hexagonal Al3LuC3 (P63/mmc, No. 194), neutral missing Al atom (3-fold site), 56-atom host supercell | r2SCAN (remark: doubtful: the moment doesn't fit the electron count, so bands are partly filled on this k-mesh) | computed energy gap between occupied and unoccupied states 0.000 eV
tetragonal TlLi2I3 (P-4m2, No. 115), neutral missing I atom (4-fold site), 48-atom host supercell | HSE06 (remark: doubtful: a missing or small moment may come from starting with too little spin, or none) | computed energy gap between occupied and unoccupied states 0.000 eV
monoclinic AlGa2In3As6 (Pm, No. 6), neutral Ga interstitial, 24-atom host supercell | HSE06 | computed energy gap between occupied and unoccupied states 0.000 eV
trirutile Bi2MgO6 | r²SCAN+rVV10 | computed energy gap between occupied and unoccupied states 0.135 eV
rhombohedral SnGe2Si3N8 (R-3m, No. 166), As substituting for N (next to 1 Ge and 3 Si), 1 out of 16 | AM05 | computed energy gap between occupied and unoccupied states 0.000 eV
beta-PbO2, Re substituting for Pb, 1 out of 8 | rSCAN | computed energy gap between occupied and unoccupied states 0.000 eV
tetragonal ZrBaO3 (I4/mcm, No. 140), C substituting for O (6-fold site), with 4.17% carbon | PBEsol | computed energy gap between occupied and unoccupied states 0.553 eV
monoclinic HfAsO4F (C2/m, No. 12), neutral missing As atom, 28-atom host supercell | WC | computed energy gap between occupied and unoccupied states 0.692 eV
trigonal Bi3Te2Se (P-3m1, No. 164), neutral Te antisite on the Se site, 36-atom host supercell | HSE06 | computed energy gap between occupied and unoccupied states 0.000 eV
monoclinic Al2Ga4P3Sb3 (Pm, No. 6), neutral missing P atom (site 1 of 3), 24-atom host supercell | r²SCAN+D3(BJ)-ATM | computed energy gap between occupied and unoccupied states 0.000 eV
wurtzite BP, Sb substituting for B, 1 out of 36 | GFN1-xTB (tight binding) | computed energy gap between occupied and unoccupied states 0.771 eV
trigonal AlGa3PAs3 (P3m1, No. 156), S substituting for P, 1 out of 4 | PBEsol | computed energy gap between occupied and unoccupied states 0.000 eV
monoclinic Tl5F3Br2 (C2/m, No. 12), O substituting for F (4-fold site), 1 out of 9 | DSH | computed energy gap between occupied and unoccupied states 1.957 eV | total spin magnetic moment of the cell 1 Bohr magnetons | largest on-site spin moment 0.432 Bohr magnetons
orthorhombic SnGe15 (Amm2, No. 38) | N12 | computed energy gap between occupied and unoccupied states 0.058 eV
tetragonal ZnCdMg2Se4 (I-42m, No. 121), As substituting for Se, 1 out of 16 | r2SCAN | computed energy gap between occupied and unoccupied states 0.000 eV
orthorhombic CaTiO3 (Pnma), Ag substituting for Ti, 1 in 8 | r²SCAN+rVV10 | computed energy gap between occupied and unoccupied states 0.000 eV
Rb2As3 (Fmmm), neutral As vacancy (site 2 of 2), 30-atom cell | HSE06 | computed energy gap between occupied and unoccupied states 0.356 eV | total spin magnetic moment of the cell 1 Bohr magnetons | largest on-site spin moment 0.165 Bohr magnetons
tetragonal SnZnSb2 (I-42d, No. 122), Ge substituting for Sn, 1 out of 10 | SCAN+rVV10 | computed energy gap between occupied and unoccupied states 0.000 eV
ε-InSe, Sn substituting for Se (site 1 of 2), 1 out of 16 | HSE06+D3(BJ) | computed energy gap between occupied and unoccupied states 0.000 eV
tetragonal Al3GaIn2Sb6 (P-4m2, No. 115), neutral missing Sb atom (site 3 of 3), 24-atom host supercell | HSE06 | computed energy gap between occupied and unoccupied states 0.000 eV
tetragonal SnZnCu2S4 (P-42m, No. 111), neutral missing Sn atom, 32-atom host supercell | BLYP | computed energy gap between occupied and unoccupied states 0.000 eV
rhombohedral SnPbSe2 (R-3m, No. 166), Br substituting for Se (next to 6 Pb), 1 out of 16 | optB86b-vdW | computed energy gap between occupied and unoccupied states 0.000 eV
monoclinic Zn2Hg5Se2Te5 (Cm, No. 8) | r2SCAN | computed energy gap between occupied and unoccupied states 0.000 eV
triclinic Sn8Ge2S9Se (P1, No. 1), neutral Sn antisite on the S site (site 5 of 9), 40-atom host supercell | HSE06 | computed energy gap between occupied and unoccupied states 0.000 eV